According to SevenNet-0 (machine-learned potential), Ba2ZrRuO6 [Fm-3m] has a lowest optical phonon at the zone centre (negative if imaginary) of 99.02 cm⁻¹.

According to r2SCAN meta-GGA, Rh3Si2 [P-3m1] (-1% biaxial strain in the (0001) plane) has a lowest optical phonon at the zone centre (negative if imaginary) of 181.0 cm⁻¹.

At the r2SCAN meta-GGA level, hexagonal Gd2O3 (-4.5% uniaxial strain along [1-100], other dimensions held) shows a lowest optical phonon at the zone centre (negative if imaginary) of 108.2 cm⁻¹.

According to r2SCAN meta-GGA, a two-dimensional crystal of MoTe4Br (+1% uniaxial strain in its plane, at right angles to a shortest lattice vector) has a lowest optical phonon at the zone centre (negative if imaginary) of 12.34 cm⁻¹.

According to DFT (PBEsol), KTaO3 [Pm-3m] (+2.4% biaxial strain in the (111) plane, other dimensions held) (remark: doubtful) has a lowest optical phonon at the zone centre (negative if imaginary) of -134.2 cm⁻¹.

According to DFT (PBEsol), B7N2P3As2 [Imm2] has a lowest optical phonon at the zone centre (negative if imaginary) of 111.6 cm⁻¹.

At the MACE-MPA-0 (machine-learned potential) level, BiRhO2S [P4mm] shows a lowest optical phonon at the zone centre (negative if imaginary) of 35.35 cm⁻¹.

According to PBE+D3(BJ), SnO2 [P6_3mc] has a lowest optical phonon at the zone centre (negative if imaginary) of 44.94 cm⁻¹ and a mean electronic relative permittivity of 4.223. Measurements on SnO2 (rutile, P42/mnm) find an electronic permittivity of 4 (directional average).

According to DFT (PBEsol), ordered Hf0.5Zr0.5 [R-3m] has a lowest optical phonon at the zone centre (negative if imaginary) of 59.80 cm⁻¹.

At the DFT (PBEsol) level, BaCd2Sb2 [P-3m1] shows a lowest optical phonon at the zone centre (negative if imaginary) of 39.24 cm⁻¹.

According to DFT (PBEsol), KMgH3 [Pm-3m] (-0.75% biaxial strain in the (001) plane) has a lowest optical phonon at the zone centre (negative if imaginary) of 191.6 cm⁻¹.

At the GFN1-xTB (tight binding) level, a sheet of WS2 (+2% biaxial strain in its plane) shows a lowest optical phonon at the zone centre (negative if imaginary) of 300.5 cm⁻¹.